DFT results

Y3InN2 (P63/mmc) by r2SCAN → number of electrons in occupied 4d states per Y atom 1.6, occupied Y 4d band centre relative to E_F -2.74 eV, number of electrons in occupied 5s states per In atom 1.2, occupied In 5s band centre relative to E_F -4.94 eV, number of electrons in occupied 5p states per In atom 2.2, occupied In 5p band centre relative to E_F -1.64 eV
NaCuTiTeSe2 (P21/m) by r2SCAN → number of electrons in occupied 5p states per Te atom 4.6, occupied Te 5p band centre relative to E_F -3.15 eV, number of electrons in occupied 4p states per Se atom 4.8, occupied Se 4p band centre relative to E_F -3.43 eV
ordered Rb0.5K1.5AuSb (Pm) by r2SCAN+rVV10 → number of electrons in occupied 4p states per Rb atom 6.0, DOS-weighted average of E − E_VBM over occupied Rb 4p states -11.98 eV, number of electrons in occupied 3p states per K atom 6.0, DOS-weighted average of E − E_VBM over occupied K 3p states -14.77 eV, number of electrons in occupied 5d states per Au atom 9.8, DOS-weighted average of E − E_VBM over occupied Au 5d states -3.67 eV
AgI2Br (P21/c) by r2SCAN+rVV10 → number of electrons in occupied 4d states per Ag atom 9.9, DOS-weighted average of E − E_VBM over occupied Ag 4d states -2.64 eV, number of electrons in occupied 5p states per I atom 5.0, DOS-weighted average of E − E_VBM over occupied I 5p states -2.32 eV, number of electrons in occupied 4p states per Br atom 5.4, DOS-weighted average of E − E_VBM over occupied Br 4p states -2.24 eV
CsHgN (C2/m) by r2SCAN+rVV10 → number of electrons in occupied 5p states per Cs atom 6.0, occupied Cs 5p band centre relative to E_F -10.35 eV, number of electrons in occupied 5d states per Hg atom 10, occupied Hg 5d band centre relative to E_F -7.63 eV, number of electrons in occupied 2p states per N atom 3.4, occupied N 2p band centre relative to E_F -7.87 eV
Ba2LaGeS5 (Cmc21) by r2SCAN+rVV10 → number of electrons in occupied 5p states per Ba atom 6.0, occupied Ba 5p band centre relative to E_F -13.38 eV, number of electrons in occupied 5d states per La atom 1.8, number of electrons in occupied 4f states per La atom 0.2, occupied La 4f band centre relative to E_F -2.47 eV, number of electrons in occupied 4s states per Ge atom 1.5
Ca2RhCuSn4 (Amm2) by r2SCAN → number of electrons in occupied 5p states per Sn atom 3.0, occupied Sn 5p band centre relative to E_F -3.08 eV
ZrNbAl2 (P4/mmm) by r2SCAN → number of electrons in occupied 4d states per Zr atom 3.2, occupied Zr 4d band centre relative to E_F -1.99 eV, number of electrons in occupied 4d states per Nb atom 4.4, occupied Nb 4d band centre relative to E_F -1.90 eV, number of electrons in occupied 3p states per Al atom 2.2, occupied Al 3p band centre relative to E_F -2.93 eV
Au7Ga5 (P-1) by r2SCAN → number of electrons in occupied 5d states per Au atom 9.6, occupied Au 5d band centre relative to E_F -4.83 eV, number of electrons in occupied 4s states per Ga atom 1.3, occupied Ga 4s band centre relative to E_F -6.38 eV, number of electrons in occupied 4p states per Ga atom 2.2, occupied Ga 4p band centre relative to E_F -4.35 eV
Na2IrH2F8 (C2/m) by r2SCAN → number of electrons in occupied 5d states per Ir atom 6.4, DOS-weighted average of E − E_VBM over occupied Ir 5d states -3.15 eV, number of electrons in occupied 1s states per H atom 0.3, DOS-weighted average of E − E_VBM over occupied H 1s states -8.10 eV, number of electrons in occupied 2p states per F atom 5.6, DOS-weighted average of E − E_VBM over occupied F 2p states -4.52 eV
Mg3AgGa12 (P4/mmm) by r2SCAN → number of electrons in occupied 4d states per Ag atom 9.7, occupied Ag 4d band centre relative to E_F -5.37 eV, number of electrons in occupied 4s states per Ga atom 1.3, occupied Ga 4s band centre relative to E_F -5.60 eV, number of electrons in occupied 4p states per Ga atom 2.1, occupied Ga 4p band centre relative to E_F -4.00 eV
SrCa2Ga3 (Cmmm) by r2SCAN → number of electrons in occupied 4s states per Ga atom 1.6, occupied Ga 4s band centre relative to E_F -5.80 eV, number of electrons in occupied 4p states per Ga atom 2.7, occupied Ga 4p band centre relative to E_F -1.35 eV
K4BeF6 (Cc) by r2SCAN → number of electrons in occupied 3p states per K atom 6.0, DOS-weighted average of E − E_VBM over occupied K 3p states -10.24 eV, number of electrons in occupied 2p states per F atom 5.8, DOS-weighted average of E − E_VBM over occupied F 2p states -1.52 eV
PbBi2F8 (C2/m) by r2SCAN → number of electrons in occupied 6s states per Pb atom 1.9, DOS-weighted average of E − E_VBM over occupied Pb 6s states -4.87 eV, number of electrons in occupied 6p states per Pb atom 0.6, DOS-weighted average of E − E_VBM over occupied Pb 6p states -3.48 eV, number of electrons in occupied 6s states per Bi atom 1.9, DOS-weighted average of E − E_VBM over occupied Bi 6s states -7.13 eV
K5Pb2F13 (C2/m) by r2SCAN → number of electrons in occupied 2p states per F atom 5.6, DOS-weighted average of E − E_VBM over occupied F 2p states -1.10 eV
Ni3Au2Al2 (R-3m) by r2SCAN → number of electrons in occupied 3d states per Ni atom 9.0, occupied Ni 3d band centre relative to E_F -1.82 eV, number of electrons in occupied 5d states per Au atom 9.6, occupied Au 5d band centre relative to E_F -4.87 eV, number of electrons in occupied 3p states per Al atom 2.4, occupied Al 3p band centre relative to E_F -4.20 eV
AgMnCrS4 (Imma) by r2SCAN → number of electrons in occupied 3p states per S atom 4.7, occupied S 3p band centre relative to E_F -3.50 eV
NiRhPdAl (F-43m) by r2SCAN → number of electrons in occupied 3p states per Al atom 2.2, occupied Al 3p band centre relative to E_F -3.98 eV
Zr5Ga2Si2 (Cmce) by r2SCAN → number of electrons in occupied 4d states per Zr atom 3.1, occupied Zr 4d band centre relative to E_F -1.83 eV, number of electrons in occupied 4s states per Ga atom 1.2, occupied Ga 4s band centre relative to E_F -6.38 eV, number of electrons in occupied 4p states per Ga atom 2.4, occupied Ga 4p band centre relative to E_F -1.89 eV
K4HgSb2 (R-3m) by r2SCAN+rVV10 → number of electrons in occupied 3p states per K atom 6.0, DOS-weighted average of E − E_VBM over occupied K 3p states -14.59 eV, number of electrons in occupied 5d states per Hg atom 9.9, DOS-weighted average of E − E_VBM over occupied Hg 5d states -7.07 eV, number of electrons in occupied 5s states per Sb atom 1.8, DOS-weighted average of E − E_VBM over occupied Sb 5s states -8.02 eV
BaSeF6 (R-3m) by r2SCAN → number of electrons in occupied 5p states per Ba atom 6.0, DOS-weighted average of E − E_VBM over occupied Ba 5p states -10.41 eV, number of electrons in occupied 4p states per Se atom 1.6, DOS-weighted average of E − E_VBM over occupied Se 4p states -6.44 eV, number of electrons in occupied 2p states per F atom 5.5, DOS-weighted average of E − E_VBM over occupied F 2p states -3.46 eV
ordered Cr2Ge0.5Si0.5C (P-6m2) by r2SCAN → number of electrons in occupied 3p states per Si atom 2.7, occupied Si 3p band centre relative to E_F -3.99 eV, number of electrons in occupied 2p states per C atom 3.3, occupied C 2p band centre relative to E_F -4.74 eV
Ca3Ag4Sn7 (C2/m) by r2SCAN → number of electrons in occupied 4d states per Ag atom 9.8, occupied Ag 4d band centre relative to E_F -5.33 eV, number of electrons in occupied 5s states per Sn atom 1.6, occupied Sn 5s band centre relative to E_F -7.32 eV, number of electrons in occupied 5p states per Sn atom 3.1, occupied Sn 5p band centre relative to E_F -2.94 eV
CaLaPt2As2 (P-3m1) by r2SCAN → number of electrons in occupied 5d states per La atom 2.0, occupied La 5d band centre relative to E_F -2.89 eV, number of electrons in occupied 4f states per La atom 0.2, occupied La 4f band centre relative to E_F -1.82 eV, number of electrons in occupied 5d states per Pt atom 9.1, occupied Pt 5d band centre relative to E_F -3.19 eV
Sr2MnSbO6 (I4/m) by r2SCAN+U → number of electrons in occupied 2p states per O atom 5.2, DOS-weighted average of E − E_VBM over occupied O 2p states -3.12 eV
Ti5Zn4Ga (P4/mmm) by r2SCAN → number of electrons in occupied 3d states per Ti atom 3.1, occupied Ti 3d band centre relative to E_F -1.56 eV, number of electrons in occupied 3d states per Zn atom 9.9, occupied Zn 3d band centre relative to E_F -7.26 eV, number of electrons in occupied 4s states per Ga atom 1.1, occupied Ga 4s band centre relative to E_F -7.02 eV
Co6IrPt (P-6m2) by r2SCAN → number of electrons in occupied 3d states per Co atom 7.7, occupied Co 3d band centre relative to E_F -2.70 eV, number of electrons in occupied 5d states per Ir atom 8.1, occupied Ir 5d band centre relative to E_F -3.20 eV, number of electrons in occupied 5d states per Pt atom 9.0, occupied Pt 5d band centre relative to E_F -4.10 eV
La6OsPt2Cl3 (C2/m) by r2SCAN+rVV10 → number of electrons in occupied 5d states per Pt atom 8.8, occupied Pt 5d band centre relative to E_F -3.96 eV, number of electrons in occupied 3p states per Cl atom 5.4, occupied Cl 3p band centre relative to E_F -6.46 eV
Sc2AlCrO6 (R3) by r2SCAN+U → number of electrons in occupied 3d states per Sc atom 1.2, DOS-weighted average of E − E_VBM over occupied Sc 3d states -3.47 eV, number of electrons in occupied 3p states per Al atom 0.6, DOS-weighted average of E − E_VBM over occupied Al 3p states -4.56 eV, number of electrons in occupied 3d states per Cr atom 4.1, DOS-weighted average of E − E_VBM over occupied Cr 3d states -2.05 eV
Bi2GeO5 (Cm) by r2SCAN → number of electrons in occupied 4p states per Ge atom 0.9, DOS-weighted average of E − E_VBM over occupied Ge 4p states -4.11 eV, number of electrons in occupied 2p states per O atom 5.0, DOS-weighted average of E − E_VBM over occupied O 2p states -2.43 eV
Cs2TlLaF6 (P21/c) by r2SCAN → number of electrons in occupied 5d states per La atom 1.0, DOS-weighted average of E − E_VBM over occupied La 5d states -2.80 eV, number of electrons in occupied 4f states per La atom 0.2, DOS-weighted average of E − E_VBM over occupied La 4f states -2.11 eV, number of electrons in occupied 2p states per F atom 5.6, DOS-weighted average of E − E_VBM over occupied F 2p states -2.26 eV
Cs2NaLi3Sb2 (Pm) by r2SCAN+rVV10 → number of electrons in occupied 5p states per Cs atom 6.0, DOS-weighted average of E − E_VBM over occupied Cs 5p states -9.73 eV, number of electrons in occupied 5s states per Sb atom 1.7, DOS-weighted average of E − E_VBM over occupied Sb 5s states -7.89 eV, number of electrons in occupied 5p states per Sb atom 4.8, DOS-weighted average of E − E_VBM over occupied Sb 5p states -1.03 eV